Relaxed structures from a DFT study of S on Si's site at the intrinsic stacking fault on (111) in SiC (F-43m)

They can include metastable forms, forms that only their symmetry keeps from distorting, and reference structures, such as a clean host or a free molecule. Many lattices were held, and may come from another functional. Learned potentials proposed many of the starting structures, and made any amorphous part.

A periodic cell with the fault and a point defect at one site (132 C, 1 S and 131 Si atoms), relaxed in r2SCAN:
264
Lattice="9.2362 -5.3325 0 0 10.6651 0 0 0 27.6685" pbc="T T T"
Si 7.656 2.646 0.008
Si 6.119 5.307 0.009
S 8.819 5.092 0.163
C 4.617 -2.666 1.877
C 7.698 -2.672 1.874
C 3.083 0.002 1.867
C 6.157 -0.008 1.877
C 7.686 2.647 1.889
C 1.543 2.669 1.867
C 4.614 2.664 1.876
C 0 5.331 1.877
C 3.072 5.336 1.877
C 6.136 5.332 1.889
C 9.204 5.314 1.907
C 1.536 8.002 1.874
Si 1.567 -0.892 2.492
Si 4.616 -0.889 2.499
Si 7.696 -0.887 2.504
Si 0.011 1.803 2.492
Si 3.074 1.775 2.499
Si 6.145 1.765 2.511
Si 9.23 1.771 2.507
Si 1.538 4.442 2.499
Si 4.601 4.44 2.511
Si 7.648 4.415 2.516
Si 3.08 7.108 2.504
Si 6.149 7.108 2.507
C 9.23 -3.569 4.377
C 4.612 -0.892 4.389
C 7.693 -0.893 4.389
C 3.074 1.774 4.389
C 6.149 1.771 4.395
C 9.233 1.774 4.391
C 1.534 4.439 4.388
C 4.609 4.439 4.395
C 7.68 4.434 4.4
C 3.073 7.108 4.389
C 6.153 7.108 4.391
C 1.525 9.777 4.377
Si 6.152 -1.78 5.018
Si 9.231 -1.783 5.013
Si 1.536 0.886 5.012
Si 4.611 0.885 5.02
Si 7.692 0.885 5.018
Si 6.144 3.547 5.027
Si 3.072 3.55 5.02
Si 9.226 3.55 5.016
Si 1.535 6.217 5.018
Si 4.613 6.218 5.018
Si 7.688 6.214 5.016
Si 3.072 8.885 5.013
C 6.154 -1.779 6.904
C 9.233 -1.783 6.9
C 1.535 0.886 6.9
C 4.614 0.886 6.906
C 7.695 0.886 6.904
C 3.075 3.552 6.906
C 6.152 3.551 6.91
C 9.233 3.553 6.902
C 1.537 6.218 6.904
C 4.615 6.219 6.904
C 7.694 6.219 6.902
C 3.073 8.887 6.9
Si 7.694 -2.669 7.53
Si 3.075 -0.002 7.531
Si 6.155 -0.002 7.532
Si 9.234 -0.004 7.53
Si 1.537 2.663 7.531
Si 4.614 2.663 7.535
Si 7.694 2.664 7.532
Si 3.076 5.33 7.532
Si 6.155 5.33 7.532
Si 9.233 5.33 7.53
Si 1.536 7.996 7.53
Si 4.615 7.998 7.53
C 7.696 -2.667 9.417
C 3.077 -0.001 9.417
C 6.157 -0.001 9.418
C 1.538 2.664 9.417
C 4.617 2.664 9.42
C 7.697 2.665 9.418
C 0 5.33 9.416
C 3.078 5.331 9.418
C 6.157 5.332 9.418
C 1.539 7.998 9.417
C 4.617 7.998 9.416
C -0.001 10.664 9.417
Si 6.157 -3.556 10.044
Si 4.618 -0.89 10.044
Si 7.697 -0.89 10.044
Si -0.001 1.776 10.044
Si 3.078 1.776 10.045
Si 6.157 1.777 10.045
Si 1.539 4.442 10.044
Si 4.618 4.443 10.045
Si 7.697 4.443 10.044
Si 0 7.109 10.044
Si 3.078 7.109 10.044
Si 1.539 9.775 10.044
C 6.159 -3.554 11.93
C 1.541 -0.888 11.93
C 4.62 -0.888 11.93
C 7.699 -0.888 11.93
C 0.002 1.778 11.93
C 3.08 1.778 11.931
C 6.16 1.778 11.931
C 1.541 4.444 11.93
C 4.62 4.444 11.93
C 7.699 4.444 11.93
C 0.002 7.11 11.93
C 3.081 7.111 11.93
Si 7.699 -4.443 12.562
Si 3.081 -1.777 12.562
Si 6.16 -1.777 12.562
Si 1.541 0.889 12.563
Si 4.62 0.889 12.563
Si 7.699 0.889 12.562
Si 0.002 3.556 12.562
Si 3.081 3.556 12.563
Si 6.16 3.556 12.563
Si 1.542 6.222 12.562
Si 4.62 6.222 12.562
Si 0.002 8.888 12.562
C 7.701 -4.441 14.453
C 3.083 -1.775 14.453
C 6.162 -1.775 14.453
C 1.544 0.891 14.453
C 4.623 0.891 14.453
C 7.702 0.891 14.453
C 0.005 3.557 14.453
C 3.083 3.557 14.453
C 6.162 3.557 14.453
C 1.544 6.224 14.453
C 4.623 6.224 14.453
C 0.005 8.89 14.453
Si 6.162 -3.553 15.085
Si 1.545 -0.886 15.085
Si 4.623 -0.887 15.085
Si 7.702 -0.886 15.085
Si 0.005 1.78 15.085
Si 3.084 1.78 15.084
Si 6.163 1.78 15.084
Si 1.544 4.446 15.085
Si 4.623 4.446 15.084
Si 7.702 4.446 15.084
Si 0.005 7.112 15.084
Si 3.084 7.112 15.085
C 6.165 -3.551 16.976
C 1.548 -0.885 16.976
C 4.626 -0.885 16.976
C 7.705 -0.884 16.976
C 0.008 1.782 16.976
C 3.087 1.782 16.975
C 6.166 1.782 16.975
C 1.547 4.448 16.976
C 4.626 4.448 16.975
C 7.706 4.449 16.974
C 0.008 7.114 16.976
C 3.087 7.114 16.976
Si 7.705 -4.439 17.602
Si 3.087 -1.774 17.603
Si 6.166 -1.773 17.603
Si 1.548 0.893 17.602
Si 4.626 0.893 17.601
Si 7.705 0.893 17.603
Si 0.008 3.56 17.603
Si 3.087 3.56 17.601
Si 6.167 3.56 17.601
Si 1.547 6.226 17.603
Si 4.626 6.226 17.603
Si 0.009 8.892 17.602
C 7.708 -4.437 19.488
C 3.09 -1.772 19.489
C 6.168 -1.772 19.489
C 1.55 0.895 19.487
C 4.629 0.895 19.486
C 7.707 0.895 19.489
C 0.01 3.563 19.489
C 3.09 3.562 19.486
C 6.17 3.562 19.485
C 1.55 6.228 19.489
C 4.629 6.227 19.489
C 0.011 8.894 19.488
Si 4.63 -2.661 20.118
Si 7.708 -2.66 20.118
Si 0.012 0.007 20.115
Si 3.091 0.007 20.116
Si 6.168 0.006 20.116
Si 1.551 2.674 20.115
Si 4.631 2.674 20.112
Si 7.708 2.674 20.115
Si 0.011 5.34 20.118
Si 3.089 5.339 20.116
Si 6.169 5.339 20.115
Si 1.55 8.006 20.118
C 4.634 -2.66 22.007
C 7.712 -2.659 22.005
C 0.014 0.009 22.002
C 3.095 0.009 22
C 6.171 0.008 22.002
C 1.555 2.676 22
C 4.637 2.677 21.994
C 7.711 2.676 22.003
C 0.013 5.344 22.008
C 3.092 5.341 22.002
C 6.172 5.341 22.003
C 1.553 8.009 22.005
Si 6.174 -3.549 22.634
Si 1.556 -0.875 22.631
Si 4.632 -0.88 22.632
Si 7.71 -0.88 22.632
Si 0.02 1.786 22.631
Si 3.099 1.79 22.625
Si 6.171 1.786 22.628
Si 1.553 4.452 22.632
Si 4.632 4.452 22.628
Si 7.712 4.453 22.626
Si 0.013 7.122 22.634
Si 3.092 7.118 22.632
C 6.177 -3.553 24.531
C 1.558 -0.872 24.517
C 4.633 -0.882 24.519
C 7.711 -0.881 24.518
C 0.023 1.786 24.516
C 3.104 1.792 24.495
C 6.173 1.785 24.513
C 1.552 4.454 24.519
C 4.632 4.454 24.513
C 7.711 4.452 24.521
C 0.011 7.127 24.531
C 3.093 7.119 24.518
Si 7.732 -4.436 25.122
Si 3.09 -1.767 25.146
Si 6.173 -1.771 25.145
Si 4.63 0.9 25.144
Si 7.705 0.896 25.148
Si 0.015 3.56 25.146
Si 3.094 3.561 25.144
Si 6.161 3.558 25.142
Si 1.552 6.232 25.145
Si 4.628 6.225 25.148
Si 0.024 8.915 25.122
Si 1.571 0.907 25.171
C 3.091 -1.765 27.032
C 6.172 -1.792 27.032
C 1.64 0.947 26.991
C 4.647 0.884 27.031
C 7.701 0.879 27.035
C 6.146 3.549 27.025
C 9.211 3.525 27.039
C 0.017 3.56 27.032
C 3.089 3.583 27.031
C 1.534 6.242 27.032
C 4.611 6.23 27.035
C 7.658 6.215 27.039
Si 3.071 0.029 27.637
Si 1.56 2.646 27.637
Si 4.624 -2.663 27.659
Si 7.726 -2.642 27.664
Si 6.165 -0.007 27.658
Si 4.609 2.661 27.651
Si 0.006 5.336 27.659
Si 3.076 5.343 27.658
Si 1.574 8.012 27.664

A periodic cell with the fault and a point defect at one site (132 C, 1 S and 131 Si atoms), relaxed in r2SCAN:
264
Lattice="9.2362 -5.3325 0 0 10.6651 0 0 0 27.6685" pbc="T T T"
Si 3.122 -0.029 0.009
Si 1.586 7.975 0.009
S 0.417 -0.241 0.16
C 4.628 -2.672 1.876
C 7.698 -2.667 1.867
C 0.038 -0.021 1.907
C 3.106 -0.003 1.889
C 6.17 0 1.877
C 1.543 2.658 1.874
C 4.625 2.664 1.877
C 7.706 2.667 1.875
C 0.006 5.328 1.877
C 3.085 5.322 1.877
C 6.159 5.332 1.867
C 1.555 7.977 1.889
Si 6.168 -3.561 2.499
Si 9.23 -3.532 2.492
Si 1.593 -0.919 2.516
Si 4.64 -0.896 2.511
Si 7.704 -0.893 2.499
Si 3.093 1.773 2.508
Si 6.162 1.773 2.504
Si 1.546 4.443 2.505
Si 4.626 4.44 2.499
Si 7.675 4.438 2.492
Si 0.011 7.1 2.507
Si 3.096 7.095 2.51
C 6.167 -3.56 4.389
C 1.561 -0.901 4.4
C 4.632 -0.896 4.395
C 7.707 -0.896 4.389
C 0.012 1.762 4.377
C 3.088 1.774 4.391
C 6.168 1.773 4.39
C 1.549 4.437 4.39
C 4.63 4.439 4.388
C 7.717 4.442 4.377
C 0.008 7.104 4.391
C 3.092 7.102 4.395
Si 7.706 -4.449 5.012
Si 3.097 -1.788 5.027
Si 6.17 -1.785 5.02
Si 1.553 0.88 5.016
Si 4.628 0.883 5.018
Si 7.706 0.882 5.018
Si 0.01 3.548 5.013
Si 3.09 3.551 5.018
Si 6.169 3.551 5.013
Si 1.549 6.216 5.018
Si 4.631 6.215 5.02
Si 0.015 8.881 5.016
C 7.705 -4.448 6.9
C 3.089 -1.783 6.91
C 6.166 -1.782 6.906
C 1.546 0.885 6.902
C 4.626 0.885 6.904
C 7.704 0.884 6.904
C 0.007 3.548 6.9
C 3.087 3.552 6.904
C 6.168 3.553 6.9
C 1.546 6.217 6.904
C 4.627 6.217 6.906
C 0.007 8.884 6.902
Si 4.627 -2.671 7.535
Si 7.704 -2.671 7.531
Si 0.007 -0.004 7.53
Si 3.086 -0.004 7.532
Si 6.165 -0.004 7.532
Si 1.547 2.662 7.53
Si 4.626 2.664 7.529
Si 7.705 2.663 7.53
Si 0.007 5.327 7.529
Si 3.086 5.329 7.532
Si 6.166 5.329 7.531
Si 1.547 7.995 7.532
C 4.624 -2.669 9.42
C 7.702 -2.669 9.417
C 0.005 -0.002 9.417
C 3.083 -0.002 9.418
C 6.162 -0.002 9.418
C 1.544 2.664 9.416
C 4.624 2.665 9.416
C 7.702 2.664 9.417
C 0.005 5.329 9.416
C 3.083 5.331 9.418
C 6.163 5.33 9.417
C 1.544 7.997 9.418
Si 6.163 -3.557 10.045
Si 1.544 -0.89 10.044
Si 4.622 -0.891 10.045
Si 7.701 -0.891 10.044
Si 0.005 1.776 10.044
Si 3.084 1.776 10.044
Si 6.162 1.776 10.044
Si 1.544 4.442 10.044
Si 4.623 4.442 10.044
Si 7.702 4.442 10.044
Si 0.004 7.107 10.044
Si 3.083 7.108 10.045
C 6.16 -3.556 11.931
C 1.541 -0.889 11.93
C 4.62 -0.889 11.931
C 7.699 -0.889 11.93
C 0.002 1.777 11.93
C 3.081 1.778 11.929
C 6.159 1.777 11.93
C 1.541 4.444 11.93
C 4.62 4.444 11.93
C 7.699 4.443 11.93
C 0.002 7.109 11.929
C 3.081 7.11 11.93
Si 7.699 -4.444 12.563
Si 3.08 -1.777 12.562
Si 6.159 -1.778 12.563
Si 1.541 0.889 12.562
Si 4.62 0.889 12.562
Si 7.698 0.889 12.562
Si 0.002 3.555 12.562
Si 3.08 3.555 12.562
Si 6.159 3.555 12.562
Si 1.541 6.221 12.562
Si 4.62 6.221 12.562
Si 0.002 8.887 12.562
C 7.696 -4.442 14.453
C 3.077 -1.775 14.453
C 6.156 -1.776 14.453
C 9.235 -1.775 14.453
C 1.538 0.891 14.453
C 4.617 0.891 14.453
C 7.695 0.891 14.453
C 3.077 3.557 14.453
C 6.156 3.557 14.453
C 9.235 3.557 14.453
C 1.538 6.223 14.453
C 4.617 6.223 14.453
Si 6.156 -3.553 15.084
Si 9.234 -3.553 15.084
Si 1.537 -0.886 15.084
Si 4.616 -0.887 15.084
Si 7.695 -0.887 15.084
Si 3.077 1.78 15.084
Si 6.156 1.779 15.084
Si 9.234 1.78 15.084
Si 1.538 4.446 15.084
Si 4.616 4.446 15.084
Si 7.695 4.446 15.084
Si 3.077 7.112 15.084
C 6.153 -3.552 16.975
C 9.231 -3.551 16.976
C 1.534 -0.885 16.974
C 4.613 -0.885 16.974
C 7.693 -0.885 16.975
C 3.074 1.781 16.975
C 6.153 1.78 16.975
C 9.232 1.781 16.975
C 1.535 4.447 16.975
C 4.614 4.447 16.975
C 7.692 4.447 16.976
C 3.074 7.113 16.974
Si 7.692 -4.44 17.602
Si 3.073 -1.773 17.6
Si 6.152 -1.774 17.601
Si 9.232 -1.773 17.603
Si 1.534 0.893 17.602
Si 4.613 0.892 17.602
Si 7.692 0.892 17.603
Si 3.074 3.558 17.603
Si 6.152 3.558 17.603
Si 9.231 3.559 17.602
Si 1.535 6.225 17.602
Si 4.613 6.225 17.601
C 7.689 -4.439 19.487
C 3.07 -1.772 19.485
C 6.15 -1.773 19.486
C 9.23 -1.772 19.489
C 1.532 0.893 19.488
C 4.611 0.893 19.488
C 7.69 0.894 19.488
C 3.071 3.559 19.488
C 6.15 3.558 19.489
C 9.229 3.56 19.488
C 1.533 6.226 19.488
C 4.61 6.226 19.486
Si 9.228 -5.327 20.116
Si 4.609 -2.661 20.111
Si 7.689 -2.661 20.115
Si 3.07 0.005 20.115
Si 6.151 0.004 20.116
Si 9.229 0.006 20.118
Si 1.532 2.671 20.118
Si 4.61 2.67 20.118
Si 7.69 2.671 20.118
Si 3.072 5.337 20.116
Si 6.149 5.337 20.115
Si 1.531 8.004 20.115
C 9.226 -5.327 22.003
C 4.604 -2.658 21.993
C 7.686 -2.659 22
C 3.068 0.005 22.003
C 6.149 0.006 22.002
C 9.227 0.009 22.007
C 1.528 2.671 22.005
C 4.606 2.67 22.007
C 7.687 2.674 22.005
C 3.069 5.338 22.002
C 6.146 5.339 22
C 1.529 8.006 22.003
Si 6.142 -3.546 22.624
Si 9.221 -3.549 22.631
Si 1.528 -0.883 22.626
Si 4.609 -0.884 22.628
Si 7.687 -0.883 22.631
Si 3.066 1.78 22.634
Si 6.148 1.782 22.632
Si 9.227 1.787 22.633
Si 1.531 4.45 22.632
Si 4.608 4.449 22.631
Si 7.684 4.454 22.631
Si 3.07 7.116 22.628
C 9.217 -3.55 24.516
C 6.137 -3.543 24.494
C 1.53 -0.884 24.522
C 4.608 -0.881 24.513
C 7.689 -0.882 24.518
C 3.064 1.776 24.531
C 6.148 1.783 24.518
C 9.23 1.791 24.531
C 1.53 4.449 24.518
C 4.608 4.447 24.518
C 7.683 4.458 24.517
C 3.067 7.115 24.513
Si 3.08 -1.778 25.142
Si 6.147 -1.775 25.144
Si 9.227 -1.775 25.146
Si 1.508 0.894 25.122
Si 4.613 0.89 25.148
Si 7.689 0.896 25.145
Si 3.068 3.558 25.145
Si 6.151 3.562 25.146
Si 9.216 3.579 25.122
Si 1.536 6.225 25.148
Si 4.611 6.229 25.144
Si 7.669 -4.428 25.17
C 7.601 -4.388 26.99
C 3.095 -1.787 27.025
C 6.153 -1.753 27.03
C 9.225 -1.776 27.031
C 1.582 0.878 27.039
C 4.629 0.894 27.035
C 7.707 0.906 27.032
C 3.069 3.537 27.032
C 6.15 3.564 27.031
C 1.54 6.209 27.034
C 4.594 6.213 27.031
C 0.031 8.855 27.039
Si 7.681 -2.689 27.637
Si 6.17 5.358 27.637
Si 4.632 -2.675 27.651
Si 6.165 0.007 27.658
Si 9.235 0 27.659
Si 1.516 2.687 27.664
Si 4.618 2.667 27.659
Si 7.667 2.677 27.664
Si 3.076 5.323 27.658
